Calculated properties

With LAK on r2SCAN geometries, we obtain for a Ga atom (bonded to 5 O at 1.85 to 2.12 Å) in amorphous InGaZnO4 (cooled at 3 K/ps) (defect-free, quenched sample 5) (remark: such values missed their lab check; a learned potential made the glass) a ⁷¹Ga QCC (C_Q) of -8.7 MHz.